Simulation summary

With DFT-PBE, we obtain for Ti substituting for Lu in LuAlO3 (space group R3m) (1 in 7) (remark: doubtful) a net spin moment of the cell of 0.999 μB.

Calculations on NbTaAsP (space group Imm2, #44) with PET-OMat-S (machine-learned potential) yield a lowest optical phonon at the zone centre (negative if imaginary) of 151.4 cm⁻¹.

Calculations on B6P5N (space group P31m, #157) with DFT-PBE yield an energy of formation of -0.4 eV/atom.

With DFT-PBE, we obtain for Al2FeF9 (space group P-3m1, #164) an elastic constant C13 of 89.46 GPa, an elastic constant C33 of 168.0 GPa, an elastic constant C44 of 93.37 GPa and a largest spin moment on one atom of 4.186 μB.

With DFT (r2SCAN), we obtain for a neutral oxygen monovacancy (V_O) (next to 1 Nb and 2 Ru) in NbRuO4 (space group Cmmm, #65) (24-atom cell, from the pure elements) a defect formation energy of 4.3 eV.

With DFT (r2SCAN), we obtain for molybdenum incorporated on the vanadium sublattice (Mo_V) (8-fold site) in V2LiO5 (space group Pnma, #62) (1 in 8) a lattice constant a of 7.460 Å, a lattice constant b of 6.652 Å, a lattice constant c of 7.594 Å, a mean distance from the doped site to its nearest neighbour of 1.790 Å and a change in volume per atom of 0.652 %.

Calculations on the (010) surface of monoclinic ZrO2 (space group P21/c) (5.2 Å film) with DFT-PBE yield a surface energy of 2.2 J/m2. Experimentally, ZrO2 (monoclinic, P21/c) has a mean surface energy of 3.4 J/m² (surface enthalpy, anhydrous surface, averaged over facets, calorimetry on nanoparticles).

Calculations on scandium incorporated on the titanium sublattice (Sc_Ti) in ordered Hf0.5Ti0.5O2 (space group Pmc21, #26) (1 in 4) with vdW-DF yield a net spin moment of the cell of 1 μB and a largest spin moment on one atom of 0.197 μB.

Calculations on the (100) surface of In2AlSb3 (space group I-4m2) (6.9 Å film) with PBEsol+D3(BJ) yield an ionization energy of 4.5 eV.

Calculations on a (001)-oriented K2NiF4-type barium orthostannate surface (19.8 Å film) with PW91 yield a calculated band gap of 2.6 eV.

With DFT (r2SCAN), we obtain for lead incorporated on the indium sublattice (Pb_In) (next to 4 Sb) in In3PSb2 (space group P3m1, #156) (1 in 12) a lattice constant a of 4.503 Å, a lattice constant c of 11.10 Å, a mean distance from the doped site to its 4 nearest neighbours of 2.925 Å and a change in volume per atom of 1.684 %.

With DFT (r2SCAN), we obtain for a neutral aluminum monovacancy (V_Al) (site 1 of 3) in Al5InN6 (space group R3, #146) (24-atom cell) (remark: doubtful) a largest spin moment on one atom of 0.525 μB.

Calculations on a (11-20)-oriented AgCo surface (space group R-3m, #166) (8.0 Å film) with MACE-MPA-0 (machine-learned potential) yield a surface energy of 0.9 J/m2.

With TPSS, we obtain for oxygen incorporated on the nitrogen sublattice (O_N) (site 3 of 3) in Nb5HfN6 (space group P-6m2, #187) (16.7% O) a density of states within about 0.4 eV of the Fermi level of 0.266 states/eV per atom.

With MS2, we obtain for the neutral hydrogen interstitial (H_i) in AlCuNb2 (space group Pmmm, #47) (32-atom cell, from the pure elements) (remark: doubtful: it includes the strain energy of another functional's geometry) a defect formation energy of -0.4 eV.

With DFT-PBEsol, we obtain for a (110)-oriented In3K surface (space group Fm-3m, #225) (5.4 Å film) a mean distance to the nearest neighbour of 3.154 Å, a distance between the film's outermost nuclei of 4.662 Å and a shortest distance between two atoms of 2.976 Å.